First-principles data

We ran r2SCAN with semicore states on an O atom (bonded to 2 Ga and 1 Zn at 1.81 to 1.97 Å) in amorphous In-Ga-Zn oxide (In:Ga:Zn = 1:3:6) (defect-free, quenched sample 1) (remark: such values missed their lab check; a learned potential made the glass) and found that its electric quadrupole coupling constant C_Q of the O-17 nucleus is 5.82 MHz.

When antisite disorder in LuAl2 (space group Fd-3m) (long-range atomic order 0.01, ordered limit 1, random limit 0) is calculated with PBEsol (remark: the lattice partly rebuilt itself on relaxing; a cell changed shape, which a film might not allow), the density is 6.24 g/cm^3 and the volumetric strain with respect to the ideal crystal with an equal number of sites (error bar of at least 0.5 percentage points) is 7.1 %.

When the gas-phase reaction Ag(hfac)(N2) → Ag(hfac) + N2 (hfac: hexafluoroacetylacetonato) is calculated with ωB97M-V//PBE0-D3(BJ) (remark: not checked against measurements), the BDE at 298 K is 31.2 kJ/mol, the Gibbs free energy of reaction at 298 K and 1 bar is -6 kJ/mol, the Gibbs free energy of reaction at 500 K and 1 bar is -33 kJ/mol and the Gibbs free energy of reaction at 700 K and 1 bar is -60 kJ/mol.

When Ga-P bond breaking by H2O, with assistance from NH3, in the water-solvated Ga(OH)2(H2O)-PH2 cluster model of GaP (extra explicit H2O: 3, etchant: 1 mol/L, reaction type: hydrolysis) is calculated with ωB97M-V/SMD//B3LYP-D4 (remark: this method missed its lab check; the change with temperature is unreliable; the metal has fewer neighbors than in many solids, so may react far more easily than its film; the metal may hold too few waters; ωB97M-V's barriers on metals are below measured ones), the ΔG‡ at 80 °C (maximum rise in G from the reactants or any prior minimum) is 79.1 kJ/mol and the log10 of the pseudo-first-order Eyring rate constant per bond in s⁻¹ at 80 °C and 1 mol/L etchant is 1.2.

When ZrO2 in the antipolar Pbca phase with Nb substituting on 12.5% of cation sites and cation vacancies on 3.12% of cation sites compensating the charge (no applied stress, one SQS realization with cell contents Zr27Nb4O64) is calculated with PBEsol (remark: not checked against measurements), the shortest cell edge in the pseudocubic setting is 4.993 Å, the intermediate pseudo-cubic cell parameter is 5.061 Å and the longest edge of the pseudocubic cell is 5.229 Å.

When gaseous GeH(GeH3) (name: (germyl)hydridogermanium) is calculated with ωB97X-D3(BJ), the Hirshfeld charge of the central Ge atom is 0.17 e, the charge from Hirshfeld population analysis on the lone H bound to the central Ge is -0.09 e and the Hirshfeld charge on the germyl ligand is -0.08 e.

We ran r2SCAN on dissolved Pt in MoSi2 (space group I4/mmm) (element-rich limits at μi = μi(pure element) or where a vacancy formation energy reaches zero, other compounds neglected) (remark: not checked against measurements; may not be converged with the cell's size; this route is in doubt) and found that its activation energy for interstitial diffusion at equilibrium under Mo-rich conditions, referenced to the most stable site is 5.58 eV and its activation energy for interstitial diffusion at equilibrium under Si-rich conditions, referenced to the most stable site is 6.44 eV.

When In-doped β-Ga2O3 (C2/m, 4.17% of Ga sites substituted, 1.6×10²¹ cm⁻³) (periodically repeated neutral dopants, site with 6 O neighbors and point symmetry m, r2SCAN lattice constants of the pristine host, no SOC) is calculated with r2SCAN (remark: not checked against measurements), the number of free carriers per dopant atom in the host bands is 0.00.